First-principles data

## Rh deposition reaction RhH(PF₃)₄ (g) + 9/2 O₃ (g) → Rh (s) + 4 POF₃ (g) + 9/2 O₂ (g) + 1/2 H₂O (g)
RPBE//rev-vdW-DF2 results
remark: this method missed its lab check, putting depositions too far uphill
electronic reaction energy: -16.58 eV
reaction free energy with each gas at 1 bar (200 °C): -18.71 eV
reaction free energy with each gas at 1 bar (300 °C): -19.17 eV
reaction free energy with each gas at 1 bar (400 °C): -19.61 eV

## SiI₃OC(CH₃)(CHC(CH₃)(O))(ads) on PtSi(011) with Si surface termination (axis convention b < a < c)
optB88-vdW//rev-vdW-DF2 results
remark: the same calculation in rev-vdW-DF2 missed its lab check on binding energies; a lower, chelated state may have been missed
harmonic free energy of adsorption at 10 Pa (200 °C): -1.36 eV
harmonic free energy of adsorption at 10 Pa (300 °C): -1.03 eV
harmonic free energy of adsorption at 10 Pa (400 °C): -0.71 eV

## clean TiN(100), reaction MoCp2H2 → MoH2(C5H5)* + C5H5* (MoCp2H2 = bis(cyclopentadienyl)dihydridomolybdenum) at a full inhibitor layer of acetic acid (bound by AcOH → C2H3O2* + ½ H2; 5.6 per nm²), in-plane cell area 1.78 nm²
optB88-vdW//r2SCAN+rVV10 results
remark: not checked against measurements; from a constrained structure, not a true saddle
transition-state energy (relative to the separated reactants): 4.09 eV
activation barrier (from the adsorbed state): 4.74 eV
shift of the transition-state energy by the inhibitor (inhibited less uninhibited surface, each at its best site): 6.04 eV

## 180° wall with an (010) wall plane in the polar o-phase (Pca2_1) of ZrO₂, with the tetragonal pattern reversed and the polar layers shifted by half a cell, at +2% biaxial strain across the polar axis
r²SCAN results
remark: not checked against measurements
change in polarization across the wall (with oxygen staying in its cation tetrahedron): 84.7 μC/cm²

## amorphous InGaZnO₄ with a surface OH density of 6.9 nm⁻², W atom (in F4HOW; bonded to 4 F and O, and to 2 O of the surface) of the adsorbed product of the step O-WF5* + H2O → O-WF4(OH)* + HF (earlier: WF6 binds at O-H and loses F as HF), surface concentration Γ = 0.86 nm⁻²
r2SCAN on r2SCAN+rVV10 geometries results
remark: one small patch, and a learned potential made the glass; the surface is metastable, as it has a lower form; the product may have lower forms
Bader charge of W (ground state): 3.27 e

## reaction PH* → H* + P* on Ni/Si-terminated NiSi(010) (axes b < a < c)
harmonic transition-state theory on optB88-vdW//rev-vdW-DF2 results
remark: the same calculation in rev-vdW-DF2 missed its lab check on barriers
log10 of the forward rate constant in s⁻¹ (200 °C): 11.9
log10 of the forward rate constant in s⁻¹ (300 °C): 12.1
log10 of the forward rate constant in s⁻¹ (400 °C): 12.3
log10 of the backward rate constant in s⁻¹ (300 °C, per site at unit coverages): 7.8

## gas-phase reaction Zn(acac)2(PMe3) → Zn(acac)2 + PMe3, acac: acetylacetonato
PBE0-D3(BJ) results
remark: not checked against measurements
bond dissociation enthalpy at 298 K: 43.5 kJ/mol
reaction entropy at 298 K and 1 bar: 133 J/(mol K)

## gaseous [VPh4]2
PBE0-D3(BJ) results
remark: a ground state's spin is unsure
dipole moment: 0.01 D
HOMO energy: -6.01 eV
calculated HOMO-LUMO gap: 3.39 eV
zero-point energy: 1898.8 kJ/mol
standard entropy at 298 K: 1104 J/(mol K)
harmonic wavenumber of the strongest infrared band: 714 cm-1

## amorphous In2O3, O atom (neighbours In at 2.20 Å (which has 5 O), In at 2.21 Å (4 O), In at 2.24 Å (5 O), In at 2.27 Å (5 O); 2.66 Å from the defect) at an O vacancy (charge +1; the missing O was bonded to 4 In; nearest metals In at 2.0 Å, In at 2.3 Å, In at 2.4 Å, In at 2.8 Å and In at 4.0 Å)
HSE06 on r2SCAN geometries results
remark: a learned potential made the glass; it may ionize in a larger cell; this form is never the stable one in HSE06
net s spin on the atom (in its PAW sphere): 0.009 electrons
net p spin on the atom (in its PAW sphere): 0.047 electrons

## amorphous In-Ga-Zn-O (In:Ga:Zn = 3:1:2), O atom (bonded to 2 In and 1 Ga; 2.76 Å from the defect) at interstitial H (charge +1; as a hydroxyl; nearest metals Zn at 2.5 Å, In at 2.5 Å, Zn at 2.7 Å, In at 2.8 Å and Ga at 3.5 Å)
LAK on r2SCAN geometries results
remark: such values missed their lab check; a learned potential made the glass; includes a lasting rearrangement of the glass
quadrupole coupling C_Q of ¹⁷O: 4.58 MHz

## substitutional strontium at the Hf site in the 180° polarization domain wall lying on (100) in Pca2_1 HfO₂, DW type: tetragonal pattern conserved with no polar-layer offset, charge: -2, defect position in nonpolar parent cell: (0, 0, 0), DW area per defect: 51 Å²
LDA on r2SCAN+rVV10 geometries results
remark: not checked against measurements; uncorrected for its images' field, which can attract the wall
size of its energy difference between the two domains: 0.009 eV

## (101) face of alpha-cristobalite SiO₂ carrying 4.9 hydroxyls per square nanometre as single silanols, O atom (in C10H11HfO; bonded to H and Hf; accepting an H bond from O, donating an H bond to O) of the adsorbed product of the step O-Hf(C5H5)2Cl* + H2O → O-Hf(C5H5)2(OH)* + HCl (earlier: HfCp2Cl2 binds at O-H and loses Cl as HCl), surface concentration Γ = 0.61 nm⁻²
r2SCAN ΔSCF on r2SCAN+rVV10 geometries results
remark: its lab check passed, but had no case like this; the product may have lower forms
core-level O 1s binding energy (from the vacuum level of the adsorbate-free surface, calibrated to one measured line): 536.86 eV
core-level O 1s binding-energy shift (relative to the substrate's own line): -1.11 eV
initial-state part of the O 1s shift (relative to the substrate's own line): -0.68 eV
final-state (screening) part of the O 1s shift (relative to the substrate's own line): -0.43 eV

## the aqueous cleavage of the Si-O bond of SiF3-OSi(OH)2F (a cluster model of SiO2) by HF2⁻, 3 further explicit waters, etchant at 1 mol/L, associative path
ωB97M-V/C-PCM//B3LYP-D4 results
remark: this method missed its lab check
Gibbs energy of the fourth transition state relative to the separated reactants (Si-O breaks, 25 °C): -34.0 kJ/mol
Gibbs energy of the product complex relative to the separated reactants (25 °C): -49.9 kJ/mol

## OH-terminated amorphous Al₂O₃ (7.2 OH nm⁻²), HfCl4 adsorbed on a full inhibitor layer of (dimethylamino)trimethylsilane (bound by SiMe3(NMe2) + H* → SiC3H9* + C2H7N; 2.7 per nm²), less one molecule per cell,, in-plane cell area 1.11 nm²
optB88-vdW//r2SCAN+rVV10 results
remark: not checked against measurements; one patch of a glass that a learned potential made; the slab has a lower form
molecular adsorption energy (negative if bound): -1.89 eV

## bare W(110), C atom (bonded to H and 2 C, and to W of the surface; C-C 1.43 to 1.46 Å, C-surface W 2.52 Å; one of 3 alike) of intact adsorbed benzene, coverage 0.88 per nm²
PBEsol ΔSCF on r2SCAN+rVV10 geometries results
remark: its lab check passed, but had no case like this
core-level C 1s binding energy (from the Fermi level, calibrated to one measured line): 284.62 eV

## amorphous In-Zn oxide (In:Zn = 5:1), O vacancy (charge +1; the missing O was bonded to 3 In; nearest metals In at 2.0 Å, In at 2.0 Å, In at 2.3 Å, Zn at 3.4 Å and Zn at 3.5 Å)
r²SCAN results
remark: not checked against measurements; a learned potential made the glass; it may ionize in a larger cell; this form is never the stable one in HSE06
standard deviation of the whole ESR pattern from In, Ga and H hyperfine splittings: 285.0 mT
standard deviation of the whole ESR pattern from In, Ga and H hyperfine splittings (without the nucleus that adds most): 58.3 mT
participation ratio of the spin (as a share of a cell of about 170 atoms): 0.075

## gaseous AlH3(NEtMe2), name: (ethyldimethylamine)trihydridoaluminium (DMEAA)
binary-encounter-Bethe (BEB) theory on Hartree-Fock orbitals with an ωB97M-V threshold results
remark: not checked against measurements
total electron-impact ionization cross section at 10 eV: 0.145 Å²
total electron-impact ionization cross section at 12 eV: 1.05 Å²
total electron-impact ionization cross section at 15 eV: 2.67 Å²
total electron-impact ionization cross section at 20 eV: 6.40 Å²
total electron-impact ionization cross section at 30 eV: 11.9 Å²
total electron-impact ionization cross section at 50 eV: 16.2 Å²

## the reaction cyclo[CCHCHCHCHCH]* → CHCHCHCHCHC* on Si-terminated C49-TiSi2(021) (axes a < c < b)
rev-vdW-DF2 results
C-C distance in the transition state (breaking bond): 2.15 Å
magnitude of the transition state's imaginary frequency (rigid slab): 245 cm-1
net Bader charge on the adsorbate in the transition state: -2.42 e
zero-point correction to the forward barrier: -0.14 eV

## Cu3Au-type Pt₃Ti, at the r2SCAN equilibrium geometry
r2SCAN + Boltzmann transport with a constant relaxation time results
remark: this method missed its lab check on Hall coefficients for a constant mean free path; the mean Hall coefficient's sign depends on the scattering that is assumed; may not be converged
ordinary weak-field Hall coefficient at 295 K (negative if electron-like): 13.8 ×10⁻¹⁰ m³/C

## gaseous SiO(OH), name: hydroxooxosilicon
ωB97M-V without VV10//ωB97X-D3(BJ) results
dipole moment: 2.81 D

## unsupported ZnO(110) film (NaCl structure, Fm-3m, 7 cation layers), unpassivated
r2SCAN+rVV10 results
remark: not checked against measurements; it may have no barrier to the lower form; only metastable
spacing between cation layers 1 and 2 (counted from the surface, mean of both faces): 1.297 Å
spacing between cation layers 2 and 3 (counted from the surface, mean of both faces): 1.623 Å
spacing between cation layers 3 and 4 (counted from the surface, mean of both faces): 1.479 Å

## an isolated pair of neutral N and Bi atoms, lowest electronic state found, classical scattering by the repulsive part of the potential, by centre-of-mass energy
scalar-relativistic LDA results
remark: not checked against measurements
momentum-transfer cross section (at 100 eV): 3.26 Å²
momentum-transfer cross section (at 300 eV): 1.94 Å²
momentum-transfer cross section (at 1000 eV): 0.976 Å²
momentum-transfer cross section (at 3000 eV): 0.460 Å²

## otherwise H-covered Si(001)-2×1, reaction GeH3* + H* → GeH2* + H2(g) (elimination from an adsorbed fragment; the group's H leaves with the other site's H) at neighbouring atoms of two dimers in one row (Si-GeH3 and Si-H), 2.36 nm² cell
ωB97M-V//r2SCAN+rVV10 results
remark: not checked against measurements
activation barrier: 3.11 eV
reverse barrier (from the adsorbed products): 1.92 eV

## (0001) surface of β-Si₃N₄ with NH₂ and NH coverages of 6.0 and 6.0 nm⁻², N atom (in C4H12NSi; bonded to 2 C and Si; accepting an H bond from N) of the adsorbed product of the step N-H* + SiMe2(NMe2)2 → N-SiMe2(NMe2)* + HNMe2, surface concentration Γ = 0.67 nm⁻²
HSE06 ΔSCF on r2SCAN+rVV10 geometries results
remark: not checked against measurements; the product may have lower forms
core-level N 1s binding-energy shift (relative to N bonded to 2 C and Si in gaseous SiMe2(NMe2)2): -0.96 eV

## missing O atom near the interface of SiO₂ with 4H-SiC(112̄0), 2-coordinated site (all Si) in amorphous SiO₂, 2.0 Å away from interface 1
HSE06 results
remark: one site in one model; a metastable level; the defect moves or rebonds away from this site; a nearby site is lower; a lower state of another sort isn't counted; the carrier is trapped on other atoms nearby; not converged with the cell's size; this method missed its lab check; includes rebonding
vertical level above valence band of 4H-SiC (charge -1 to -2): 3.23 eV
vertical level above valence band of 4H-SiC (charge -2 to -1): 1.35 eV
mass-weighted displacement ΔQ between the charge states (-1/-2): 7.5 amu^½ Å

## bare Ru(0001), reaction RuO4 → RuO3* + O* at a full inhibitor layer of butyl(dimethylamino)dimethylsilane (bound by SiMe2(nBu)(NMe2) → SiC8H20N* + ½ H2; 1.9 per nm²), 1.57 nm² cell
r2SCAN+rVV10 results
remark: not checked against measurements; an unconfirmed saddle; the inhibitors move aside, over an unknown barrier
transition-state energy (relative to the separated reactants): -4.74 eV
shift of the transition-state energy by the inhibitor (inhibited less uninhibited surface, each at its best site): 0.52 eV

## nitrogen incorporated in place of oxygen in an amorphous In-Zn-O network (In-to-Zn ratio of 1 to 1), O site with d(O–Zn) = 1.97 Å and d(O–In) = 2.17, 2.17, 2.22 Å in the defect-free cell, εF at CBM, μ = ½E(N₂) and ½E(O₂)
r²SCAN results
remark: a learned potential made the glass; not checked against measurements, and a related check on crystals missed; one site in one model
formation energy (charge -1): 4.66 eV

## IrSi (space group Pnma), randomly placed interstitial O atoms, 3.0 per 100 lattice sites
GGA-PBEsol results
density: 12.7 g/cm³
volume change from the perfect crystal with as many sites (uncertain by 0.5 points or more): 2.9 %

## clean p(2×2) Ge(100) with tilted (buckled) surface dimers and adsorbed CF₃COOH, molecular adsorption, coverage 0.78 nm⁻²
r2SCAN+rVV10 results
remark: this method missed its lab check
adsorption energy (negative if bound): -0.96 eV

## cyclo[C(CCH)CHCH(O)CHCHCH]_ad + O_ad → cyclo[C(CC)CHCH(O)CHCHCH]_ad + OH_ad on the (111) surface of Mo
optB88-vdW//rev-vdW-DF2 results
remark: not checked against measurements
reaction energy (each species adsorbed separately): 0.02 eV

## (0001)-oriented wurtzite GaN between short-circuited titanium-terminated TiN(111) electrodes, 8 cation layers, mismatch taken up by straining the rock-salt TiN, abrupt interfaces, no domain walls
r2SCAN+rVV10 results
remark: this method missed its lab check; the electrode is strained by up to 6.6%; carriers spilled into the film in r2SCAN+rVV10, so barriers and fields reflect a pinned band edge, not the interface; includes any change in the interface's bonding
change in the electron barrier on polarization switching (pointing away from the electrode minus toward it): -0.80 eV
change in the electron barrier on polarization switching (pointing away from the electrode minus toward it, scaled to a thick film): -0.77 eV
effective screening length: -0.026 Å

## HfZrO4 (space group Pc), Cu on Hf's site, polar orthorhombic phase, Hf and Zr in alternate (001) planes, charge -2, spin 1/2, about C1 symmetry, nucleus: Cu with 5 O at 1.99 to 2.21 Å, part of the defect and with the most spin
PBEsol on HSE06 geometries results
net spin on the atom (in its Voronoi cell): 0.607 electrons